Calculated properties

[PBE0-D3(BJ)/SMD//B3LYP-D4] the aqueous cleavage of the Si-Si bond of Si(OH)3-SiF3 (a cluster model of silicon) by HF, 3 further explicit waters, etchant at 1 mol/L, associative path (remark: this method missed its lab check; in ωB97M-V/SMD it lies below a neighboring minimum, so is no barrier from that side): Gibbs energy of the third transition state relative to the separated reactants (H transfer, 25 °C) = 2.0 kJ/mol
[DD-PBE0 on HSE06 geometries] AlN, pair made of a N-site vacancy and a Sc substitutional on Al, charge +2, spin 1/2, about Cs symmetry, nucleus: Al with 3 N at 1.82 to 1.84 Å, 3.43 Å from the atom with the most spin: quadrupole coupling eQVzz/h of ²⁷Al = 25.8 MHz, net spin on the atom (in its Voronoi cell) = 0.059 electrons
[r2SCAN meta-GGA] amorphous InGaZnO4 with a low mass density of 5.24 g cm⁻³, O atom (bonded to 2 In, 1 Ga and 1 Zn; 3.84 Å from the defect) at an O vacancy (charge +2; the missing O was bonded to 1 In, 1 Ga and 1 Zn; nearest metals Ga at 2.4 Å, In at 2.5 Å, Zn at 2.6 Å, Ga at 2.8 Å and Zn at 3.3 Å) (remark: not checked against measurements; a learned potential made the glass; without the cell's charged background, about 0.2 eV higher per unit of positive charge; with the core hole its sign may differ): initial-state O 1s binding-energy shift (relative to its element's mean in the defect-free film) = 0.39 eV, initial-state O 1s binding-energy shift (relative to the same atom without the defect) = 0.18 eV
[rev-vdW-DF2//r2SCAN+rVV10] H-precovered GaN(000-1), reaction AlCH3(g) → AlCH3* (adsorption of a growth species), H on three top atoms in four, 1.05 nm² cell (remark: not checked against measurements): adsorption energy (negative if bound) = -1.55 eV
[BEEF-vdW on rescaled rev-vdW-DF2 geometries] inward diffusion of F at the Ni/Si-terminated NiSi(111) surface, axes b < a < c, the most weakly bound atom of an adsorbed layer of 5.2 F atoms/nm² (4 per cell), with the others left on the surface, from its most stable site up to 2.15 Å deep to that 2.15 to 4.3 Å deep (remark: not checked against measurements; metastable, as a structure with another adatom moved lies lower): overall barrier (without zero-point energy) = 0.49 eV
[HSE06 ΔSCF on r2SCAN+rVV10 geometries] non-crystalline HfO2 carrying 6.7 OH per nm² of surface, surface O atom (bonded to H and Hf, and to Ta of the adsorbate; donating an H bond to O; level with the adsorbate-free surface's top heavy atom) beside the adsorbed product of the step O-H* + Ta(NMe2)5 → O-Ta(NMe2)4* + HNMe2, coverage 0.84 per nm² (remark: its lab check passed, but had no case like this; one small patch, and a learned potential made the glass; the product may have lower forms): core-level O 1s binding energy (from the vacuum level of the adsorbate-free surface, calibrated to one measured line) = 535.67 eV, core-level O 1s binding-energy shift (relative to the substrate's own line) = 1.32 eV
[r2SCAN meta-GGA] amorphous In-Ga-Zn-O (In:Ga:Zn = 5:1:3), O atom (bonded to 3 In and 1 Ga; 3.99 Å from the defect) at an O vacancy (charge 0; the missing O was bonded to 2 In and 2 Zn; nearest metals Zn at 1.5 Å, In at 1.9 Å, In at 2.0 Å, Zn at 2.9 Å and Zn at 3.5 Å) (remark: such values missed their lab check; a learned potential made the glass; the structure isn't a minimum in HSE06): quadrupole coupling C_Q of ¹⁷O = 2.73 MHz, field-gradient asymmetry η = 0.43
[DFT (PBEsol)] (0001)-oriented β-Si3N4 with 6.0 NH2 and 6.0 NH surface species per nm², band of the Si-N stretch of NH2 bonded to Mo and Si (one mode per cell) at the reacting site after the step Mo(CO)6 → Mo(CO)5* + CO, 1.5 nm² cell (remark: not checked against measurements; the product may have lower forms): infrared intensity (per cell, field normal to the surface) = 51 km/mol
[r2SCAN molecular dynamics] pristine TiN(100), one impact of a neutral 35 eV Ar atom, incident along the normal, aimed at a point 0.1 Å from the highest Ti atom, on a line that passes 0.10 Å from Ti 0.2 Å below the top and 0.10 Å from N 2.2 Å below the top, slab at 0 K, depths below the host's highest atom, negative above it (remark: one trajectory, not a mean): gain in potential energy (at 160.6 fs) = 13.29 eV, gain in potential energy (at 454.2 fs) = 7.09 eV
[r2SCAN meta-GGA] In-Zn-O in the amorphous phase (In:Zn at. ratio 5:1), In atom (neighbours O at 2.10, 2.18, 2.23, 2.27 and 2.37 Å; H at 1.74 Å; nearest metal Zn at 3.14 Å; 1.74 Å from the defect) at interstitial H (charge -1; as H on metal; nearest metals In at 1.7 Å, In at 1.8 Å, In at 2.7 Å, Zn at 3.4 Å and Zn at 3.6 Å) (remark: such values missed their lab check, which had only other elements; a learned potential made the glass; usually not the lowest form at this charge): quadrupole coupling C_Q of ¹¹⁵In = -317 MHz, field-gradient asymmetry η = 0.62
[RPBE] Ge, pair made of substitutional Si and substitutional Ga, at the measured lattice, charge -1, C3v symmetry, local vibrational mode: the 2nd highest of 2, 2-fold degenerate: harmonic wavenumber (64-site cell, one k-point) = 388 cm-1
[a mean-field microkinetic model on rev-vdW-DF2 (worse than guessing on published processes)] atomic layer deposition (thermal) of cobalt on Co(0001) from Co(tmeda)Cl2 and then (CH3)2NNH2, doses: 10 Pa for 2 s then 100 Pa for 10 s, with 5 s purges, tmeda: tetramethylethylenediamine (remark: this model missed its lab check; the model has no sink for the precursor's carbon, so any that stays limits growth; saturation is unsure, as dense layers rebuild the surface; no growth of Co, with solid C favoured; that may be false, as this functional puts deposition too far uphill): net Co growth per cycle (100 °C) = 0.00 atoms/nm², net Co growth per cycle (200 °C) = 0.00 atoms/nm², net Co growth per cycle (300 °C) = 0.00 atoms/nm², net Co growth per cycle (400 °C) = 0.00 atoms/nm²
[optB88-vdW//rev-vdW-DF2] reaction cyclo[C(CH3)(SiCl3)CHCHCHCH]* → cyclo[C(CH3)(SiCl2)CHCHCHCH]* + Cl* on Si-terminated HfSi(210) (axes b < c < a) (remark: not checked against measurements): reaction energy (each species adsorbed separately) = -2.00 eV
[rev-vdW-DF2] single Zr-for-Ir substitution 0.8 Å under the terminating Si plane of IrSi(011), axes b < a < c: height of Zr above the clean surface's top atoms = -0.30 Å, displacement of Zr from the lattice site = 0.55 Å, distance from Zr to the nearest Si = 2.62 Å, distance from Zr to the nearest Ir = 2.75 Å, Bader charge of Zr = 1.50 e, largest displacement of a host atom = 0.85 Å
[rev-vdW-DF2] adsorbed CH3CH2I on Mo(110) with preadsorbed Cl at 8.9 atoms/nm², 1.12 nm² cell: longest C-H bond length within the adsorbate = 1.10 Å, C-C bond length within the adsorbate = 1.51 Å, C-I bond length within the adsorbate = 2.18 Å
[r2SCAN+rVV10] amorphous-phase HfAl2O5, reaction Hf-O + NH3 → Hf-NH2 + H-O of one molecule with one Hf-O bond, at one 2 Å bond picked as typical, with the attacked Hf bonded to 7 O, and the leaving O to 1 Al and 2 Hf at angles of 103° and 121° to the bond, with the molecule beside it, before it reacts (remark: a learned potential made the glass): Bader charge of the attacked Hf = 2.60 e, Bader charge of the leaving O = -1.42 e, Bader charge of the molecule's N = -1.30 e, Bader charge of the transferred H = 0.45 e
[r2SCAN meta-GGA] Ir in Fm-3m, (111) cleavage with As replacing Ir atoms at the fracture plane, 3.91 As per nm² or 1 per 4 primitive cells of the plane, neutral cell, cut between atomic planes 2.22 Å apart (remark: not checked against measurements): relaxed work of separation (both faces together) = 3.89 J/m²
[optB86b-vdW on r2SCAN geometries] NbAl3 in I4/mmm, vacancy-mediated migration of Na, on Al's site, paired with a vacancy of Al (remark: the same calculation in r2SCAN missed its lab check; an upper bound): activation energy of diffusion at a fixed vacancy concentration = 1.26 eV
[HSE06 ΔSCF on r2SCAN+rVV10 geometries] non-crystalline SiO2 carrying 4.1 OH per nm² of surface, Si atom (in a molecule with no bond to the surface; bonded to F and 3 C) of intact adsorbed SiMe3F, coverage 0.69 per nm² (remark: not checked against measurements; one small patch, and a learned potential made the glass; the surface is metastable, as it has a lower form): core-level Si 2p3/2 binding-energy shift (relative to Si bonded to F and 3 C in gaseous SiMe3F) = -0.47 eV
[one-shot HSE06 on r2SCAN+rVV10 orbitals and geometries] a free-standing (01-11) film of 6 cation layers cut from hexagonal (P-3m1) La2O3, indexed on a 3.9 × 3.9 × 6.1 Å cell, 2×1 cell, with 3 NH3 taken up on each face per 55 Å² cell (remark: not checked against measurements; some molecules are loosely bound and turn easily; sensitive to the arrangement of H): change in ionisation energy from the bare film (from the bulk band edge, mean of both faces) = -0.80 eV
[HSE06 on r2SCAN geometries] amorphous In-Ga-Zn-O (In:Ga:Zn = 3:2:1), H atom (neighbours In at 1.94 Å (which has 5 O), In at 2.23 Å (5 O), In at 2.24 Å (5 O); nearest O at 2.61 and 2.65 Å) at an O vacancy holding two H (charge +2; as one H on metal and a hydroxyl; the missing O was bonded to 3 In and 1 Ga; nearest metals In at 2.1 Å, In at 2.2 Å, Ga at 2.4 Å, In at 2.4 Å and Ga at 3.7 Å) (remark: such values missed their lab check, which had only other elements; a learned potential made the glass): quadrupole coupling C_Q of ²H = 0.021 MHz, field-gradient asymmetry η = 0.47
[HSE06 on r2SCAN geometries] AlAs in F-43m, copper on the aluminum sublattice at the As-core 30° Shockley partial dislocation, Burgers vector 1/6⟨112⟩, line along ⟨110⟩, glide plane (111), core structure: glide set, with its core atoms paired along the line, one defect per 16.1 Å of line (remark: not checked against measurements; includes the potential of a charged line, which depends on the cell): transition level above the bulk valence band (-1/-2, at the core) = 1.21 eV
[RPBE] C54 TiSi2(001)/bcc Ta(110) coincidence interface with Ru at a substitutional Ti site, one solute atom per 1.18 nm², matched at 6:15 surface cells, rotated by 10.7°, Ta strained by 1.6% and 0.2%, with a the shortest axis and c the longest (remark: the same calculation in r2SCAN missed its lab check; an idealized interface, with no sites tried inside the Ta; the conductor would break within itself first): Rice-Wang change in the work of separation per solute atom (negative if embrittling) (solute on the Ta fracture surface) = 1.46 eV
[DFT (PBEsol)] Al6Re in Cmcm, native Re interstitial (remark: the same calculation in r2SCAN missed its lab check on diffusion in compounds; a lower path may exist): migration barrier (along a) = 1.25 eV, activation energy of diffusion, formation plus migration (along a, stoichiometric crystal at 300 °C) = 3.87 eV, migration barrier (along b) = 1.40 eV, activation energy of diffusion, formation plus migration (along b, stoichiometric crystal at 300 °C) = 4.03 eV, migration barrier (along c) = 1.72 eV, activation energy of diffusion, formation plus migration (along c, stoichiometric crystal at 300 °C) = 4.35 eV